With HISS, we obtain for an O vacancy with 2 of its neighboring O swapped for 2 N, near the a-HfO2/a-In2O3 interface (in the amorphous In2O3, 0.6 Å away from interface 1) (remark: one site in one model; the glass itself may hold the carrier; the defect moves or rebonds away from this site; includes a wider rearrangement of the stack; an unsure charge correction; the same calculation in HSE06 missed its lab check) a +6/+3 trap level above the valence band edge of amorphous In2O3 of 2.33 eV.